Calculated properties

unsupported 8-cation-layer ZrO2 (110) slab cleaved from the monoclinic P21/c phase, O → NH substitution, 1 per 39 Å² on each side by HSE06 on r2SCAN+rVV10 geometries (remark: this method missed its lab check; sensitive to the arrangement of H; the k-mesh can miss a band edge) → ionisation energy (from the bulk band edge, mean of both faces) 6.47 eV
substrate-free HfO2 film with a thickness of 6 cation layers, cut parallel to the (010) plane of the polar Pca21 crystal, bulk P along [001], NH3 surface density of 1 per 26 Å² on each of the two faces by r2SCAN+rVV10 (remark: the same calculation in HSE06 missed its lab check; sensitive to the arrangement of H; the k-mesh can miss a band edge) → ionisation energy (from the bulk band edge, mean of both faces) 5.79 eV
a free-standing (100) film of 6 cation layers cut from non-polar orthorhombic (Pbcn) Hf0.5Zr0.5O2, indexed on a 4.9 × 5.7 × 5.2 Å cell, Hf and Zr in alternate planes, at -1.5% biaxial strain, bare by r2SCAN+rVV10 (remark: the same calculation in HSE06 missed its lab check; it may have no barrier to the lower form; only metastable; the k-mesh can miss a band edge) → ionisation energy (from the bulk band edge, face with the higher vacuum level) 8.34 eV, ionisation energy (from the bulk band edge, face with the lower vacuum level) 7.90 eV
6-cation-layer unsupported (112) slab of anatase TiO2 (space group I41/amd), F substituted for O at 2 F per O, 1 O replaced per 29 Å² on each face by HSE06 on r2SCAN+rVV10 geometries (remark: this method missed its lab check; the k-mesh can miss a band edge) → ionisation energy (from the bulk band edge, mean of both faces) 9.59 eV
free-standing α-Al2O3 in the corundum structure (R-3c, (0001) slab, thickness = 6 cation layers), indices in the a, b, c = 4.8, 4.8, 13.0 Å setting, adsorbate-free by r2SCAN+rVV10 (remark: the same calculation in HSE06 missed its lab check; the k-mesh can miss a band edge) → ionisation energy (from the bulk band edge, mean of both faces) 6.79 eV